{"formula": "Na5Cl4Br", "sg": "C2/m", "case": "(110) surface, 15.1 Å thick", "xc": "HSE06", "calculated bandgap [eV]": 5.57}
{"formula": "Zn2Cd2SSeTe2", "sg": "P-4", "xc": "vdW-DF2", "calculated bandgap [eV]": 0.70}
{"formula": "V4Pd", "sg": "Fmmm", "case": "(100) surface, 10.7 Å thick", "xc": "HSEsol", "calculated bandgap [eV]": 0.00}
{"formula": "Ti2Pd2Ag", "case": "(100)-oriented film, thickness: approx. 15 Å, indexing: ordered cell, substitution: Ni for outermost Pd", "xc": "HSE06", "calculated bandgap [eV]": 0.00}
{"formula": "LiZnCl3", "sg": "Cmc21", "case": "atomically thin sheet, 3-layer", "xc": "GLLB-SC", "calculated bandgap [eV]": 7.34}
{"formula": "CrRu2", "sg": "Pnma", "xc": "HSE06", "calculated bandgap [eV]": 0.00}
{"formula": "BaMg2Ga6", "sg": "Immm", "case": "(100) surface, 6.5 Å thick", "xc": "HSE06", "calculated bandgap [eV]": 0.00}
{"formula": "BaIr2Sn2", "sg": "P4/nmm", "case": "(100) surface, 6.8 Å thick", "xc": "HSE06", "calculated bandgap [eV]": 0.00}
{"formula": "Ti2Nb3Ru5", "case": "(100)-oriented film, approx. thickness: 13 Å, orientation: {211} (parent cubic basis), substitution: Ni for outermost Ru", "xc": "HISS", "calculated bandgap [eV]": 0.00}
{"formula": "Sc3AsTe3", "sg": "P21/m", "case": "(010) surface, 9.9 Å thick", "xc": "MS-PBEl", "calculated bandgap [eV]": 0.33}
{"formula": "Co2Pd3Ni", "sg": "P3m1", "case": "(11-20) surface, 5.3 Å film", "xc": "PBEsol", "calculated bandgap [eV]": 0.00}
{"formula": "CaNi4Ge6", "sg": "I-42m", "case": "(001) surface, 13.1 Å thick", "xc": "HSE06", "calculated bandgap [eV]": 0.00}